## MgGeN2 (010)/Rb2S (110) heterojunction
r²SCAN+rVV10 with HSE06 band edges results
valence band offset (MgGeN2 relative to Rb2S): -0.753 eV
conduction band offset (MgGeN2 relative to Rb2S): 0.453 eV

## Fm-3m Ag(100) on Fm-3m CsH(100)
r²SCAN+rVV10 with HSE06 band edges results
remark: this method failed a lab check: a barrier's change between two metals on one substrate
n-SBH: 0.335 eV
p-SBH: 2.89 eV

## RhF3 (01-12)/CdAs2 (100) heterojunction, coincidence cell 2
r²SCAN+rVV10 with HSE06 band edges results
valence band offset (RhF3 relative to CdAs2): -1.39 eV
conduction band offset (RhF3 relative to CdAs2): 0.907 eV

## P21/c Pt5Se4(001) on Fm-3m Au(110)
r²SCAN+rVV10 results
interface separation energy: 1.49 J/m2
minimum interfacial distance: 2.52 Å
interfacial contact potential: 0.386 eV

## Fd-3m Ge(111) on P21/c GeS2(001)
r²SCAN+rVV10 results
interface separation energy: 0.270 J/m2
minimum interfacial distance: 2.64 Å
potential step due to the interface dipole: -0.133 eV

## Pnma BaSi2O5(100) on P63/mmc Na3Sb(0001)
r²SCAN+rVV10 with HSE06 band edges results
valence band offset (BaSi2O5 relative to Na3Sb): -4.44 eV
conduction band offset (BaSi2O5 relative to Na3Sb): 1.36 eV

## Pna21 BiInO3(010) on I-42d CuAlTe2(110)
r²SCAN+rVV10 with HSE06 band edges results
valence band offset (BiInO3 relative to CuAlTe2): -1.98 eV
conduction band offset (BiInO3 relative to CuAlTe2): -0.252 eV

## Mg3Se2S (space group No. 9)
HSE06 hybrid DFT results
calculated VBM–CBM gap: 3.81 eV

## BaSe (100)/RuGe (100) heterojunction
r²SCAN+rVV10 with HSE06 band edges results
valence band offset (BaSe relative to RuGe): -1.29 eV
conduction band offset (BaSe relative to RuGe): 0.830 eV

## TiAlN2 (001) [rock salt (100)]/InNbO4 (110)
r²SCAN+rVV10 results
minimum interfacial distance: 1.90 Å
potential step due to the interface dipole: -2.67 eV

## CuAlS2 (101)/In2Ge2O7 (010)
r²SCAN+rVV10 results
interface separation energy: 1.09 J/m2
minimum interfacial distance: 1.76 Å
potential step due to the interface dipole: 0.456 eV

## PtGe2 (110)/LaInO3 (001)
r²SCAN+rVV10 results
remark: this method failed a lab check: work of separation
interface separation energy: 1.29 J/m2

## Ba2Zn3As2O2 (space group I4/mmm)
r2SCAN meta-GGA results
shear modulus: 43 GPa
Young's modulus E: 108 GPa

## V (100)/Zr2Ni (211)
r²SCAN+rVV10 results
interface separation energy: 4.20 J/m2
minimum interfacial distance: 2.29 Å
interfacial contact potential: -0.114 eV

## β-In0.25Ga1.75O3/β-Al0.25In0.25Ga1.5O3 on β-Al0.25In0.25Ga1.5O3(010)
a dielectric-dependent hybrid + spin-orbit coupling results
conduction band offset (β-Al0.25In0.25Ga1.5O3 relative to β-In0.25Ga1.75O3): 0.203 eV
calculated bandgap of β-In0.25Ga1.75O3: 4.79 eV
calculated bandgap of β-Al0.25In0.25Ga1.5O3: 4.94 eV

## zinc-blende CdS (space group F-43m)
HSE06 hybrid DFT results
calculated min. direct gap: 2.11 eV
calculated band gap including spin-orbit coupling: 2.08 eV
observed: band gap = 2.42 eV (sphalerite, 298 K), band gap = 2.4 eV (zincblende, 300 K, direct)